Calculations on trigonal GaInSb$_2$ (space group P3m1) ((10-10)-plane biaxial strain: -2.4%) with MACE-MPA-0 (machine-learned potential) yield an atomic volume of 32.0 Å³/atom.
With MACE-MPA-0 (machine-learned potential), we obtain for tetragonal FeLaSi (space group P4/nmm) (uniaxial strain ∥ [110]: +0.5%) an E$_{strained}$ − E$_{unstrained}$ of 0.211 meV per atom and an applied uniaxial stress (σ > 0 for tension) of 0.691 GPa.
Calculations on SrCaPb2O6 (space group P4/mmm) with SevenNet-0 (machine-learned potential) (remark: without LO-TO splitting) yield a maximum zone-center phonon frequency (no LO-TO splitting) of 641 1/cm.
Calculations on tetragonal AlW$_4$Nb$_2$Ta (space group P4/mmm) ((110)-plane biaxial strain: +3.6%) with r2SCAN meta-GGA yield a lattice strain perpendicular to the (110) planes of -3.919 %.
Calculations on Ga7AlN8 (space group P3m1) (+2% biaxial strain in the (0001) plane) with GFN1-xTB (tight binding) yield an E$_{strained}$ − E$_{unstrained}$ of 6.605 meV per atom and an average in-plane stress (tensile positive) of 3.928 GPa.
With mBJ, we obtain for monoclinic Al$_2$GaIn$_2$P$_5$ (space group Cm) ((001)-plane biaxial strain: -3%) an average electron effective mass of 0.39 m0.
With MACE-MPA-0 (machine-learned potential), we obtain for L11 CuNi ((0001)-plane biaxial strain: -2.4%) an atomic volume of 11.0 Å³/atom.
Calculations on cubic AgS$_3$ (space group Im-3m) with DFT (PBE) yield a compression modulus of 83 GPa.
With PET-MAD-S 1.6 (machine-learned potential), we obtain for tetragonal In$_4$CuAg (space group I422) (uniaxial strain ∥ [001]: +3%) an atomic volume of 21.2 Å³/atom.
With DFT (PBEsol), we obtain for RuCoNiAl6 (space group P-3m1) (P-3m1 order with 33% unlike pairs) an atomic volume of 15.3 Å³/atom.
Calculations on tetragonal elemental iron (space group I4/mmm) ((001)-plane biaxial strain: +2.4%) with DFT (PBE) yield a net spin moment of 0.00 μB/atom. As measured, Fe (bct, I4/mmm) has a saturation moment per atom of 2.2 μB (40 K, 0.8 nm film on MgO(001), Au capped, polarised neutron reflection).
Calculations on hexagonal MoWSe$_4$ (space group P-6m2) (uniaxial strain ∥ [0001]: -0.75%) with PBE+D3(BJ) yield a min. optical phonon freq. at Γ (imag. as negative) of 30.01 1/cm.